Within r2SCAN-L, Cu7Cd [Fm-3m] is found to have a heat of formation of 0.07 eV/atom.
Ba3RuO6 [No. 12] was studied in MACE-MPA-0 (machine-learned potential), where its heat of formation equals -2.17 eV/atom.
Ba3Sc4O9 [No. 148] was studied in DFT-PBEsol, where its heat of formation equals -3.36 eV/atom.
Within DFT-PBEsol, V2RhPt [No. 123] is found to have a heat of formation of -0.48 eV/atom.
MoCo5PtAl [No. 38] was studied in MACE-MPA-0 (machine-learned potential), where its heat of formation equals -0.15 eV/atom.
V3ZrS3Se5 [No. 8] was studied in r2SCAN+D3(BJ), where its heat of formation equals -1.07 eV/atom.
Within DFT-PBEsol, K2SnI6 [No. 225] is found to have a heat of formation of -1.02 eV/atom.
Within DFT-r2SCAN, VNiGe [No. 62] is found to have a heat of formation of -0.36 eV/atom.